First-principles data

r2SCAN+rVV10 run on ordered Rb2Te0.8S0.2 (space group I4/m, no. 87) finished: mean Bader basin volume (Rb) = 32.6 Å³, mean Bader basin volume (Te) = 68.9 Å³, mean Bader basin volume (S) = 49.2 Å³
r2SCAN run on Pd4Pt3 (space group C2/m, no. 12) finished: mean Bader basin volume (Pd) = 14.7 Å³, mean Bader basin volume (Pt) = 16.3 Å³
r2SCAN+rVV10 run on PbSnGeBr6 (space group P42nm, no. 102) finished: mean Bader basin volume (Pb) = 25.4 Å³, mean Bader basin volume (Sn) = 23.4 Å³, mean Bader basin volume (Ge) = 17.6 Å³, mean Bader basin volume (Br) = 39.9 Å³
r2SCAN+rVV10 run on CaCeI6 (space group C2/c) finished: mean Bader basin volume (Ca) = 14.4 Å³, mean Bader basin volume (Ce) = 20.3 Å³, mean Bader basin volume (I) = 51.5 Å³
r2SCAN+rVV10 run on Ca5SnBr12 (space group C2/m, no. 12) finished: mean Bader basin volume (Ca) = 13.8 Å³, mean Bader basin volume (Sn) = 23.3 Å³, mean Bader basin volume (Br) = 40.6 Å³
r2SCAN+rVV10 run on Cs3ICl6 (space group Pbam, no. 55) finished: mean Bader basin volume (Cs) = 37.6 Å³, mean Bader basin volume (I) = 29.9 Å³, mean Bader basin volume (Cl) = 33.8 Å³
r2SCAN run on Ca2Cu3Al9 (space group C2/c, no. 15) finished: mean Bader basin volume (Ca) = 13.4 Å³, mean Bader basin volume (Cu) = 22.2 Å³, mean Bader basin volume (Al) = 15.8 Å³
r2SCAN run on Y5Ni2Al (space group I4/mcm, no. 140) finished: mean Bader basin volume (Y) = 19.5 Å³, mean Bader basin volume (Ni) = 27.2 Å³, mean Bader basin volume (Al) = 40.6 Å³
r2SCAN run on Ca2Ru3B5 (space group C2, no. 5) finished: mean Bader basin volume (Ca) = 13.7 Å³, mean Bader basin volume (Ru) = 19.1 Å³, mean Bader basin volume (B) = 10.6 Å³
r2SCAN run on ScMnSn (space group P-62m) finished: mean Bader basin volume (Sc) = 12.8 Å³, mean Bader basin volume (Mn) = 17.2 Å³, mean Bader basin volume (Sn) = 31.6 Å³
r2SCAN+rVV10 run on TlBiCdTe3 (space group P21/m, no. 11) finished: mean Bader basin volume (Tl) = 31.9 Å³, mean Bader basin volume (Bi) = 26.7 Å³, mean Bader basin volume (Cd) = 21.5 Å³, mean Bader basin volume (Te) = 41.7 Å³
r2SCAN+rVV10 run on Sr4As3 (space group Pbam, no. 55) finished: mean Bader basin volume (Sr) = 21.0 Å³, mean Bader basin volume (As) = 42.8 Å³
r2SCAN run on CaAg3Rh4O12 (space group Im-3) finished: mean Bader basin volume (Ag) = 13.5 Å³, mean Bader basin volume (Ca) = 11.0 Å³, mean Bader basin volume (Rh) = 10.9 Å³, mean Bader basin volume (O) = 10.2 Å³
r2SCAN run on CaLa2Si2 (space group P4/mbm, no. 127) finished: mean Bader basin volume (Ca) = 15.9 Å³, mean Bader basin volume (La) = 27.3 Å³, mean Bader basin volume (Si) = 32.0 Å³
r2SCAN run on MnPaP2N6 (space group C2/c) finished: mean Bader basin volume (Mn) = 8.1 Å³, mean Bader basin volume (Pa) = 15.8 Å³, mean Bader basin volume (P) = 3.5 Å³, mean Bader basin volume (N) = 13.1 Å³
r2SCAN run on NaLaCd2O4 (space group I4/mmm, no. 139) finished: mean Bader basin volume (Na) = 7.6 Å³, mean Bader basin volume (La) = 17.6 Å³, mean Bader basin volume (Cd) = 15.1 Å³, mean Bader basin volume (O) = 14.1 Å³